Simulation summary

Compound  Space group  System  Theory  Result
β-MoGe2  No. 139  -1.2% uniaxial strain along [100]  r2SCAN  mean density of states in a window of roughly ±0.2 eV centred on E_F 0.169 states/eV per atom; average Fermi velocity 4.194 10⁵ m/s; elastic strain energy 2.162 meV atom⁻¹; stress along the uniaxial loading direction (positive for tension) -3.666 GPa
ruthenium silicide Ru5Si  No. 65  -  r2SCAN  mean density of states in a window of roughly ±0.2 eV centred on E_F 0.984 states/eV per atom